DFT results

ωB97X-D3(BJ) run on transition state for the gas-phase protolysis reaction Ti(CH3O)F3 + CH3OH → Ti(CH3O)2F2 + HF, S = 0 pathway finished: modulus of the imaginary frequency ω‡ = 532 cm⁻¹, sum of Hirshfeld charges on the atoms of the first reactant = -0.09 e
ωB97X-D3(BJ) run on transition state for the gas-phase protolysis reaction B(CH3)3 + CH3CH2OH → B(CH3)2(OCH2CH3) + CH4, S = 0 pathway finished: modulus of the imaginary frequency ω‡ = 1388 cm⁻¹, B–H bond length (additional bond between the reactants) = 1.44 Å, order of the additional boron-hydrogen bond between the two reacting species from Mayer analysis = 0.17, sum of Hirshfeld charges on the atoms of the first reactant = -0.09 e
ωB97X-D3(BJ) run on transition state for the gas-phase ligand-exchange reaction ScBr3 + SiH2I2 → ScBr2I + SiH2BrI, S = 0 pathway finished: modulus of the imaginary frequency ω‡ = 126 cm⁻¹, sum of Hirshfeld charges on the atoms of the first reactant = -0.10 e
ωB97X-D3(BJ) run on the transition state of the gas-phase oxidative addition Rh(CH2CHCH2)(CO) + CH3OH → RhH(CH2CHCH2)(CH3O)(CO), singlet path finished: modulus of the imaginary frequency ω‡ = 961 cm⁻¹, sum of Hirshfeld charges on the atoms of the first reactant = 0.23 e
ωB97X-D3(BJ) run on the transition state of the gas-phase protolysis SiCl(CH3)3 + CH3CH2OH → SiCl(CH3)2(OCH2CH3) + CH4, singlet path finished: modulus of the imaginary frequency ω‡ = 1092 cm⁻¹, Si–H bond length (additional bond between the reactants) = 1.90 Å, order of the additional silicon-hydrogen bond between the two reacting species from Mayer analysis = 0.12, sum of Hirshfeld charges on the atoms of the first reactant = -0.16 e
ωB97X-D3(BJ) run on transition state for the gas-phase protolysis reaction SiBrI3 + HI → SiI4 + HBr, S = 0 pathway finished: modulus of the imaginary frequency ω‡ = 440 cm⁻¹, Br–I bond length (additional bond between the reactants) = 3.31 Å, order of the additional bromine-iodine bond between the two reacting species from Mayer analysis = 0.12, sum of Hirshfeld charges on the atoms of the first reactant = 0.04 e
ωB97X-D3(BJ) run on TS(RhH(CO)4 + Cl → Rh(CO)4 + HCl, gas-phase abstraction), doublet pathway finished: modulus of the imaginary frequency ω‡ = 690 cm⁻¹, Rh–Cl bond length (additional bond between the reactants) = 2.81 Å, order of the additional rhodium-chlorine bond between the two reacting species from Mayer analysis = 0.48, sum of Hirshfeld charges on the atoms of the first reactant = 0.34 e, net spin population on the first reactant fragment = 0.70
ωB97X-D3(BJ) run on the transition state of the gas-phase protolysis Si(CH3)3(NH2) + NH3 → Si(CH3)2(NH2)2 + CH4, singlet path finished: modulus of the imaginary frequency ω‡ = 960 cm⁻¹, Si–H bond length (additional bond between the reactants) = 2.01 Å, order of the additional silicon-hydrogen bond between the two reacting species from Mayer analysis = 0.13, sum of Hirshfeld charges on the atoms of the first reactant = -0.22 e
ωB97X-D3(BJ) run on transition state of the gas-phase reaction MoCp2 + Si(OH)(OSiH3)3 → MoH(OSi(OSiH3)3)Cp2, singlet path; second reactant: a molecular model of a lone silanol; surface modeled: silica finished: modulus of the imaginary frequency ω‡ = 1255 cm⁻¹, sum of Hirshfeld charges on the atoms of the first reactant = 0.18 e
ωB97X-D3(BJ) run on transition state for the protolysis reaction NbI5 + (CH3)2NNH2 → Nb(CH3N(CH3)NH)I4 + HI in the gas phase, S = 0 pathway finished: modulus of the imaginary frequency ω‡ = 64 cm⁻¹, sum of Hirshfeld charges on the atoms of the first reactant = -0.38 e
ωB97X-D3(BJ) run on TS(Sn(CH3)4 + H → Sn(CH2)(CH3)3 + H2, gas-phase abstraction), doublet pathway finished: modulus of the imaginary frequency ω‡ = 1412 cm⁻¹, sum of Hirshfeld charges on the atoms of the first reactant = 0.03 e, net spin population on the first reactant fragment = 0.60
ωB97X-D3(BJ) run on transition state for the gas-phase protolysis reaction PtF6 + HI → PtF5I + HF, step 2 of 2 on the triplet surface finished: modulus of the imaginary frequency ω‡ = 86 cm⁻¹, length of the shorter additional bond between the reactants (F-I) = 2.41 Å, Mayer BO (F-I, shorter additional reactant–reactant bond) = 0.37, F···I separation in the longer of the additional bonds joining the reactants = 2.44 Å, F-I Mayer bond index for the longer of the additional bonds between the reactant fragments = 0.33, sum of Hirshfeld charges on the atoms of the first reactant = -0.65 e
ωB97X-D3(BJ) run on transition state of the gas-phase abstraction Rh(acac)(cod) + CH3 → Rh(cyclo[CH2CH2CHCHCH2CHCHCH])(acac) + CH4, doublet path; acac: acetylacetonate, cod: 1,5-cyclooctadiene finished: modulus of the imaginary frequency ω‡ = 1559 cm⁻¹, sum of Hirshfeld charges on the atoms of the first reactant = 0.02 e, net spin population on the first reactant fragment = 0.45
ωB97X-V run on the transition state of the gas-phase ligand exchange WH2(O)F2 + SiH4 → WH3(O)F + SiH3F, singlet path finished: modulus of the imaginary frequency ω‡ = 153 cm⁻¹, W–Si bond length (additional bond between the reactants) = 2.98 Å, order of the additional tungsten-silicon bond between the two reacting species from Mayer analysis = 0.23, sum of Hirshfeld charges on the atoms of the first reactant = -0.08 e